We ran r2SCAN+rVV10 on t-phase Hf₀.₅Zr₀.₅O₂ (space group P42/nmc) with 6.25 cation% Ba and 12.5 cation% Nb (stress-free, Hf₁₃Zr₁₃Nb₄Ba₂O₆₄ SQS supercell, one configuration) (remark: the tetragonal cell is distorted, and is tetragonal only on average) and found that its Ba effective coordination number is 7.8, its average bond distance of Ba to its bonded neighbors is 2.549 angstrom, its O effective coordination number is 3.0 and its average bond distance of O to its bonded neighbors is 2.109 angstrom.